compound, case, method, remark, segregation energy (from the interior of Ge) [eV]
"interfacial gallium impurity on germanium lattice sites, Y₃Ge₅(0001) on Ge(111)", 1.2×10¹⁴ cm⁻², r2SCAN, the reference site may not be converged; an idealized interface; this method failed its lab check, -0.49